Simulation summary

At the r²SCAN level, MgNi2B2 in Cmmm shows a crystal density of 5.48 g/cm3, an energy above the convex hull of competing phases of 151 meV/atom, a cohesive energy E_c of 4.88 eV atom⁻¹ and a DOS at E_F of 0.25 per eV per atom. According to r²SCAN, CeRu2P2 in I4/mmm has a crystal density of 8.31 g/cm3, an energy above the convex hull of competing phases of -22 meV/atom, a cohesive energy E_c of 5.78 eV atom⁻¹ and a DOS at E_F of 0.61 per eV per atom.